Calculated properties

crystal	space group	functional	remark	orientationally averaged effective hole mass (harmonic average) [m_0]
Sn₂PtS₆	P-3m1, No. 164	SCAN+rVV10	-	1.898
CsBe2Cl5	C2	DFT (r2SCAN)	doubtful	2.259